formula & symmetry & system & theory & remark & result & experimental value \\
\hline
CoSi & P213 & (301) surface, outer planes as cut: Co/Si/Si/Si2 at depths of 0.0/0.3/0.4/0.6 Å & optB88-vdW//rev-vdW-DF2 & not checked against measurements & vacuum work function 4.80 eV & CoSi (P213): work function 4.87 eV (polycrystal) \\
a-InGaZnO$_4$ at a low density of 4.75 g/cm³ & - & O atom (neighbours Ga at 1.82 Å (which has 3 O), Zn at 1.96 Å (4 O), In at 2.06 Å (4 O); 2.75 Å from the defect) at an O vacancy holding one H (charge 0; as H on metal; the missing O was bonded to 2 In and 1 Ga; nearest metals Ga at 1.8 Å, In at 2.2 Å, In at 2.4 Å, Ga at 3.3 Å and Zn at 3.3 Å) & r2SCAN & a learned potential made the glass; it may ionize in a larger cell; this form is never the stable one in HSE06 & spin-up minus spin-down s-electron count in the atomic PAW sphere 0.007 electrons; atomic p spin population (PAW sphere) 0.026 electrons & - \\
gas-phase electron-impact dissociative ionization C$_2$HF$_3$ + e⁻ → H⁺ + C$_2$F$_3$ + 2e⁻ & - & parent molecule: trifluoroethylene & CCSD(T)//ωB97X-D3(BJ) & - & thermochemical onset at 0 K 18.63 eV & - \\
Al_Ta substitutional defect in amorphous Ru$_{50}$Ta$_{50}$ & - & average over sites & r2SCAN & not checked against measurements; a learned potential made the glass; only 2 sites gave a value & substitutional energy with respect to bulk aluminum and bulk tantalum -0.26 eV & - \\
an adatom of Ti on free-standing monolayer SnO & - & - & r²SCAN+rVV10 & the same atoms are lower as another defect; one charge is never the lowest in HSE06 (negative U); such values missed their lab check & acceptor level (0/-1) above E$_v$ 3.97 eV; acceptor level (0/-1) below E$_c$ -0.56 eV; vacuum-referenced (0/-1) charge transition level -1.88 eV & - \\
clean CoSi$_2$(111) with the surface stacking sequence Si/Co/Si & - & Si atom (in C8H21N2Si; bonded to H and 2 N, and to Co of the surface) of reacted SiH2(NHtBu)2 (split into C8H21N2Si (on Co and Si) and H (on Co and Si)), adsorbate coverage of 0.91 per nm² & RPBE ΔSCF on r²SCAN+rVV10 geometries & not checked against measurements; other products may be lower & core-level Si 2p3/2 binding-energy shift (relative to Si bonded to 2 H and 2 N in gaseous SiH2(NHtBu)2, after adding the adsorbate-free surface's work function) -0.78 eV & - \\
H-terminated Si(110) surface, one H atop each top Si atom, after Br substitution of 7.2 H nm⁻² & - & reaction H(surface) + HBr(g) → Br(surface) + H2(g), simulation cell with a 1.25 nm² cross-section parallel to the surface & HSE06//r²SCAN+rVV10 & r2SCAN+rVV10 missed its lab check on metals; a rebuilt layer, which a real surface needn't reach & cumulative average reaction energy up to this coverage, starting from zero -0.48 eV; mean differential reaction energy over the coverage step from 4.8 per nm² to this coverage -0.28 eV & - \\
N_O in amorphous In-Ga-Zn-O (In:Ga:Zn = 4:2:3) & - & at the oxygen site whose three bonds to indium measured 2.05, 2.10 and 2.11 Å before defect formation & HSE06 & a learned potential made the glass; not checked against measurements, and a related check on crystals missed; one site in one model & transition level (+1/-1) above E$_v$ 1.74 eV & - \\
clean Si(001)-(2×1) & - & reaction SiH3Cl(g) → SiH2Cl* + H* (dissociative adsorption) at the two atoms of one dimer (bare Ge and bare Ge), cell cross-section 2.36 nm² parallel to the surface & transition-state theory on r²SCAN+rVV10 & this method missed its lab check on barriers & log10 of the rate constant in s⁻¹ from the adsorbed state at 800 °C 9.6; log10 of the rate constant in s⁻¹ from the adsorbed state at 1000 °C 9.9 & - \\
AlN (wurtzite), La content 8.33% of cation sites & - & (0001) film, in-plane biaxial strain 0%, a single quasi-random Al$_{44}$La$_4$N$_{48}$ configuration & LDA & not checked against measurements & static dielectric constant perpendicular to c at fixed strain 9.85; static k value along c at fixed strain 11.85 & - \\
an O vacancy near the interface of amorphous SiO2 on amorphous InGaZnO4 (model 2) & - & 5.7 Å into the amorphous SiO2 from interface 2, at a site bonded to 2 Si & TASK & one site in one model; a metastable level in HSE06; not converged with the cell's size; the same calculation in HSE06 missed its lab check & (+2/+1) charge transition level above the VBM of amorphous InGaZnO$_4$ 1.65 eV; (+1/0) charge transition level above the VBM of amorphous InGaZnO$_4$ 2.19 eV & - \\
Ru thermal ALD on Ru(0001) with Ru(cymene)(chd) as precursor and HCHO as co-reactant & - & doses: 10 Pa for 2 s then 100 Pa for 10 s, with 5 s purges, chd: 1,3-cyclohexadiene, cymene: p-cymene & a mean-field microkinetic model on RPBE//rev-vdW-DF2 (worse than guessing on published processes) & this model missed its lab check; the model has no sink for the precursor's carbon, so any that stays limits growth; no growth of Ru; that may be false, as this functional puts deposition too far uphill & net growth per cycle (GPC) of Ru at 200 °C 0.00 atoms/nm² & - \\